First-principles data

Formula  Symmetry  Case  Functional  Remark  CBM effective mass [m0]
LaTl2BiSe4  P2/m  -  HSE06 hybrid DFT  -  0.20
Ag2HgSiOTeSe2  Cm  -  BEEF-vdW  doubtful: the gap is so narrow that the bands may be inverted  0.13
TeAsCl  P3m1  isolated sheet, 1-layer  LDA+SOC  -  0.15
Ba3SiS3O2  Cmm2  -  TASK  doubtful  0.90
RuSbP  Pmn2_1  -  r2SCAN meta-GGA  doubtful: the gap is so narrow that the bands may be inverted  0.66
ScInTe3  Cmc2_1  -  HLE17  -  0.56
AlGeTe3  P-31m  -  HISS  -  0.40
BaLaNO  R3m  -  TM  -  0.73
In3Ga3Se4Te2  Cm  -  DFT-LDA  -  0.08
AgZn2BO4  I-42m  -  GGA-PBEsol  -  0.27
CuAg2InTiSe4  P-42m  -  r2SCAN meta-GGA  -  0.74
ordered Ga0.8Al0.2P0.8Sb0.2  Cm  -  r2SCAN+rVV10+SOC  -  0.26
Ca3SeTe2  P-3m1  -  HSE06 hybrid DFT  -  0.35
lutetium oxybromide (LuOBr)  R-3m  isolated sheet, 1-layer  rVV10  -  0.94
ordered Sr1.5Ca0.5Al2O5  P1  -  r2SCAN meta-GGA  -  0.45
ordered Sn0.2Ge0.8S0.4Te0.6  R3m  -  DFT-LDA  -  0.31
BSe  Fmm2  sheet, 2 layers  rVV10  doubtful  0.33
ordered PbSnS1.5Te0.5  P-1  -  HSE06 hybrid DFT  doubtful  0.12
HgPF6Br  P1  isolated sheet, 2-layer  HSE12+SOC  -  0.45
LaSnSbO6  P312  -  vdW-DF3-opt2  -  0.45
ordered In0.875Ga0.125Se  Cm  isolated sheet, 1-layer  r2SCAN+D3(BJ)  -  0.20
KGeF2I  P2_1/m  -  GGA-PBEsol  doubtful  0.34
CsRb2TcO4  I-42m  -  r2SCAN meta-GGA  -  1.30
Al2Ga4SeS5  Cm  -  rev-vdW-DF2  doubtful  0.48
CsKSiF2Br2Cl2  F222  -  GGA-PBEsol  -  0.57
ordered In0.25Al0.25Ga0.5As0.5Sb0.5  Cm  -  r2SCAN meta-GGA  -  0.06
ThSe2Cl2  C2/m  isolated sheet, 1-layer  r2SCAN+D3(BJ)  -  1.59
ZnHfO3  R-3  -  GGA-PBEsol  -  0.39
In2SiS3  P-1  isolated sheet, 3-layer  HSE06 hybrid DFT  doubtful: the k-points may have missed a band edge, or a crossing of bands  0.71
ordered PbSn3Se3.5S0.5  Cm  -  rev-vdW-DF2  -  0.20
USOCl2  R3m  -  rVV10  doubtful  6.87
MgBeSi2As3P  P1  -  HSE06 hybrid DFT  -  0.36